First-principles data

When an O atom (bonded to H and C; donating an H bond to O) of intact adsorbed HCOOH on amine-functionalized monoclinic HfO2(001) bearing 3.8 bridging NH2 and 3.8 bridging OH groups per square nanometer (at a coverage of 0.95/nm²) is calculated with HSE06 ΔSCF on r2SCAN+rVV10 geometries (remark: not checked against measurements; the surface is metastable, as it has a lower form; at best metastable, as a reacted form is lower), the O 1s binding energy shift relative to O bonded to H and C in gas-phase HCOOH is -1.93 eV.

We ran LAK ΔSCF on r2SCAN geometries on an O atom (neighbours Zn at 2.03 Å (which has 3 O), In at 2.15 Å (6 O), In at 2.16 Å (6 O), In at 2.31 Å (6 O); 2.64 Å from the defect) at an O vacancy with one H 2.2 Å away (charge -1; as H on metal; the missing O was bonded to 2 Ga and 1 Zn; the metals nearest to the vacant site are Ga at 1.6 Å, Ga at 1.6 Å, Zn at 2.1 Å, Ga at 3.2 Å and Zn at 3.4 Å) in a-InGaZnO4 (cooling rate 3 K/ps) (remark: not checked against measurements; a learned potential made the glass; metals trap two of the electrons, and in HSE06 such forms are almost never as stable as charge +1; without the cell's charged background, about 0.2 eV higher per unit of positive charge) and found that its core-electron binding energy shift ΔCEBE of O 1s from the O mean in the defect-free film is -0.70 eV.